Computed values

DD-PBE0 predicts that a peroxide center from intrinsic hole trapping in amorphous InGaZnO4 (q = +2) (on atoms within a few angstroms of one oxygen site at the valence band top, originally bonded to zinc at 1.87 and 1.90 Å and indium at 2.06 Å) (remark: a learned potential made the glass; not checked against measurements, and a related check on crystals missed; a single hole may be bound too weakly; one site in one model; a lower form of another sort isn't counted) has an effective correlation energy U of -0.60 eV.
PBE0-D3(BJ)//ωB97X-D3(BJ) gives the gas-phase dissociative electron attachment e⁻ + AlH(iPr) → AlH + iPr⁻ (remark: not checked against measurements) a 0 K thermochemical threshold energy of 1.99 eV.
r2SCAN gives oxygen interstitial at the I2 intrinsic stacking fault on the (0001) plane in hexagonal Os (P6_3/mmc) (remark: not checked against measurements) an E_seg at the most favorable fault site, negative for attraction to the fault of -1.698 eV.
rev-vdW-DF2//r²SCAN+rVV10 gives the reaction O-H* + MoCl5 → O-MoCl4* + HCl on a-HfO2 (6.7 OH/nm²) (1.19 nm² supercell) (remark: r2SCAN+rVV10 missed its lab check on barriers; one patch of a glass that a learned potential made; the saddle may be that of another motion) an apparent barrier (transition state vs. separated reactants) of -1.63 eV.
RPBE predicts that H (interstitial) at the Al3Sc/TiN coincidence interface ((111)∥(111), Ti-terminated TiN) (areal solute density 1/0.87 nm⁻², commensurate 1:4 surface cells, θ = 0°, ε(TiN) = -3.4%, -3.4%) (remark: the same calculation in r2SCAN missed its lab check; an idealized interface, with no sites tried inside the TiN; the conductor would break within itself first) has a Rice-Wang change in cleavage work per impurity atom (negative when embrittling), impurity left on the Al3Sc side of the cleaved interface of 0.15 eV.
harmonic transition-state theory on r²SCAN+rVV10//rev-vdW-DF2 gives the reaction Ru(cymene)(chd)* → Ru(cyclo[CH2CHCHCHCHCH])(cymene)* + H* on Ru(10-11) (chd: 1,3-cyclohexadiene, cymene: p-cymene) (remark: the same calculation in rev-vdW-DF2 missed its lab check on barriers; a lower path, on which other bonds change too, may exist) a log10 of the forward rate coefficient in s⁻¹ at 200 °C of 6.1, a log10 of the forward rate coefficient in s⁻¹ at 300 °C of 7.3, a log10 of the forward rate coefficient in s⁻¹ at 400 °C of 8.2, a log₁₀(k_−1/s⁻¹), reverse step, per site with θ = 1 for each reacting adsorbate, T = 300 °C of -27.7 and a log10 γ at 300 °C, γ = reaction probability per gas-surface collision of 0.0.
r²SCAN+rVV10 predicts that the reaction Si-O + H2O → Si-OH + H-O of one molecule with one Si-O bond in amorphous SiO2 (densified) (activated complex for one scissile bond (1.65 Å, chosen for a low TS), attacked Si center bound to 4 O, leaving-group O to 2 Si at 123° to the scissile bond) (remark: the glass is a bond-switching model) has a Bader atomic charge Q of the attacked silicon centre of 3.27 e, a partial charge (Bader) on the leaving O of -1.55 e, a QTAIM charge of the molecule's O atom of -1.40 e and a Bader charge on the transferred H atom of 0.68 e.
PBEsol on HSE06 geometries gives Ag_Si–H_i in Si-I (charge +1, spin 1/2, about C1 symmetry, nucleus: Si with 4 Si at 2.35 to 2.36 Å, 3.75 Å from the atom with the most spin) (remark: the isotropic part lacks core polarization) an isotropic hyperfine interaction with the ²⁹Si nucleus of -17.0 MHz and an anisotropic ²⁹Si hyperfine constant b (A∥ = a + 2b) of -4.50 MHz.
r²SCAN-D4//ωB97X-D3(BJ) gives the gas-phase dissociative electron attachment e⁻ + TaClBr → TaCl⁻ + Br (remark: not checked against measurements; includes a large, rough spin-orbit shift; a ground state's spin is unsure) a 0 K thermochemical threshold energy of 3.53 eV.
PBEsol on HSE06 geometries predicts that N_O–H_i in bixbyite In2O3 (Ia-3) (charge +1, spin 1/2, about C1 symmetry, nucleus: In with 4 O at 2.07 to 2.23 Å and 1 N at 2.15 Å, 2.15 Å from the atom with the most spin) (remark: this charge is never the stable one) has an e²Qq/h of ¹¹⁵In of 156 MHz and a local spin population from Voronoi analysis of -0.006 electrons.
ωB97X-D3(BJ) predicts that the reaction of TiBr4 with Si2Cl6 to form Ti(SiCl3)Br3 and SiBrCl3 in the gas phase has a r(Si–Br) for the bond formed in the second product of 2.18 angstrom, a Mayer bond index for the Si-Br bond formed in the second product of 1.25 and a Hirshfeld charge on Si in the second product of 0.32 e.
PW6B95-D3(BJ)//ωB97X-D3(BJ) predicts that the gas-phase reaction HfCpCl3 + Si(OSiH3)3 → HfCpCl2 + SiCl(OSiH3)3 (second reactant: a molecular model of an E′ centre, which is a threefold Si with an unpaired electron; surface modeled: silica) (remark: not checked against measurements; strong spin-orbit coupling is left out) has a doublet TS enthalpy relative to isolated reactants (T = 298 K) of -5.9 kJ/mol.
r2SCAN gives a H_i center in α-Al2O3 (most stable configuration of each charge state) (remark: not checked against measurements) a relaxation volume at charge -1, Fermi level at the top of the valence band of 5.3 Å³, an Ω_rel for q = -1 with EF at the conduction-band minimum of -2.7 Å³, a change in formation energy per unit tensile biaxial strain in the (001) plane for charge state -1 with the Fermi level at the valence band maximum of -362 meV/% and a dE^f/dε under [100] uniaxial tension, charge state -1, EF = EV of -128 meV/%.
PBEsol gives AlN with 33.3% cation-site Lu doping in the layered-hexagonal (h-BN-type) phase, layers held planar (εxx = εyy = -2% referred to the wurtzite phase's (0001) plane, one SQS realization, Al32Lu16N48) (remark: not checked against measurements) a unit-cell dimension a of 3.251 angstrom and a lattice constant c of 4.830 angstrom.
PBEsol ΔSCF on r²SCAN+rVV10 geometries predicts that an O atom (bonded to N) of intact adsorbed N2O on 0.25 ML O(fcc)/Ir(111)-(2×2) (θ = 0.98 nm⁻²) (remark: at best metastable, as a reacted form is lower) has an O 1s binding energy (referenced to the Fermi level, calibrated to one measured line) of 533.38 eV.
DD-PBE0 gives amorphous gallium zinc oxide (Ga:Zn = 5:1 in atomic ratio) with interstitial oxygen (site relaxing to a peroxide at q = 0, d(O–Ga) = 1.94, 2.03 Å on the first O and 1.91, 2.08 Å on the second, EF = E_CBM, μ_O = ½E(O2)) (remark: a learned potential made the glass; not checked against measurements, and a related check on crystals missed; one site in one model) a charged-state formation energy (q = 0) of 1.19 eV and a charged-state formation energy (q = -2) of -3.52 eV.
r2SCAN gives a suspended 1.48 nm diameter [110]-oriented nanowire of tetragonal Al2Cu (I4/mcm) (longitudinal transport at 300 K, one 102-atom Al68Cu34 unit per period) (remark: not checked against measurements; the k-mesh may miscount a channel) a ballistic Landauer conductance of 11.5 G₀, a Sharvin conductance per unit cross section GSh/A of 0.518 ×10¹⁵ S/m², a ballistic conductance per unit area relative to bulk of 0.592 and a σ/σ_bulk in the constant relaxation time approximation with τ = τ_bulk of 0.234.
BEEF-vdW on rev-vdW-DF2 geometries predicts that an ordered monolayer of the thiol C10H5F17S (R-SH → RS* + H*, R = 1H,1H,2H,2H-perfluorodecyl, H* on a surface anion) on clean monoclinic ZrO2(-111) (remark: not checked against measurements; a small difference, which magnifies errors; at one density or more, protons moved, so the layer isn't quite the equation's product) has a reaction energy ΔEr per molecule inserted into the monolayer (from 2.25 to 3.38 molecules/nm², negative if downhill) of -1.6 eV.
HISS gives O-deficient site (V_O) with 2 F added, close to the a-HfO2/a-InGaZn4O7 interface (depth in a-InGaZn4O7 = 6.7 Å, relative to interface 1) (remark: one site in one model; a lower structure may be missing; a nearby site is lower; a lower state of another sort isn't counted; not checked against measurements) a passivation reaction energy referenced to F2 molecules, with the Fermi level at mid-gap of amorphous InGaZn4O7 (negative = exothermic) of -4.37 eV and a ΔE_rxn for passivation from 2 HF releasing H2 (exothermic negative), at mid-gap EF of amorphous InGaZn4O7 of 1.71 eV.
rev-vdW-DF2//r²SCAN+rVV10 gives the reaction Ru(chd)(CO)3 → C9H7O3Ru* + H* (by C-H scission; Ru(chd)(CO)3 = tricarbonyl(1,3-cyclohexadiene)ruthenium) on bare TiSi2(001) in the C54 phase (1.57 nm² supercell) (remark: r2SCAN+rVV10 missed its lab check on barriers; the slab has a lower form) an apparent barrier (transition state vs. separated reactants) of -2.09 eV.